formula  symmetry  system  theory  absolute Seebeck coefficient S(T = 900 K) at doping level N = 1e+18 cm⁻³ [μV K⁻¹]  absolute Seebeck coefficient S(T = 900 K) at doping level N = 1e+19 cm⁻³ [μV K⁻¹]  absolute Seebeck coefficient S(T = 900 K) at doping level N = 1e+20 cm⁻³ [μV K⁻¹]  absolute Seebeck coefficient S(T = 900 K) at doping level N = 1e+21 cm⁻³ [μV K⁻¹]
BaSn3O4  P-62c  negative charge carriers (e⁻)  r2SCAN+SOC  -694  -497  -309  -148